DFT results

crystal	space group	system	theory	remark	result
tetragonal BKS₄Si	I-4, #82	-	HSE06	-	computed smallest valence-to-conduction band gap at the same k-point 4.685 eV
V2Fe	Fddd	-	TM	doubtful: it includes the strain energy of another functional's geometry	ΔHf 0.02 eV/atom
trigonal ordered Cd₀.₅Zn₀.₅S	P3m1, #156	-	Stillinger-Weber (force field)	-	structural energy difference relative to the P63mc form 0.00 meV per atom
monoclinic Al₄GaInN₃P₃	Cm, #8	+3% uniaxial deformation along [100], cell otherwise fixed	HSE06	-	computed smallest valence-to-conduction band gap at the same k-point 0.963 eV; strain energy 9.166 meV per atom; uniaxial stress (+ tensile, − compressive) 6.110 GPa
monoclinic CaLi₂SSiTe₃	Cm, #8	-	r2SCAN	without LO-TO splitting	highest phonon wavenumber at q = 0 (without LO–TO splitting) 497 cm^-1
HfAuCu4	F-43m	at 2 GPa	r2SCAN	-	length of lattice vector a 6.863 Å; crystallographic density Dx 12.94 g cm⁻³; nearest-neighbor distance averaged over all atoms 2.563 Å; shortest bond length from Hf to its first coordination sphere 2.846 Å; maximum first-shell bond length around hafnium 2.972 Å; volumetric change -1.122 %
trigonal Pb₂Se₂TeZn	P-3m1, #164	constrained to the Pb₂CdSe₂Te lattice	LDA	-	lowest zone-center optical phonon frequency (negative if imaginary) -58.07 cm^-1
Sr2PtO4	Imma	-	r²SCAN+rVV10	-	ΔHf -2.00 eV/atom